Computed values

According to r2SCANh, LiAgScAlSe$_4$ [I$\bar{4}$] has a mixing enthalpy with respect to I$\bar{4}$ LiAgAl$_2$Se$_4$ and I$\bar{4}$ LiAgSc$_2$Se$_4$ of 3.650 meV atom⁻¹.